Compound & System & Theory & Remark & Binding energy per atom relative to isolated adatoms (positive = bound) [eV] & ΔE for detaching one adatom to infinite separation on the surface [eV] & Energy per atom above the bulk-metal reference [eV] & Cluster binding energy per atom with respect to atoms in vacuum (> 0 if bound) [eV] & Energy cost of dividing into two surface-bound clusters with 2 and 2 atoms [eV] \\
\hline
Ru_4 cluster on graphene & lowest-energy structure found, unreacted with the surface & r2SCAN+rVV10 & this method missed its lab check & 1.73 & 2.96 & 3.53 & 3.14 & 3.64 \\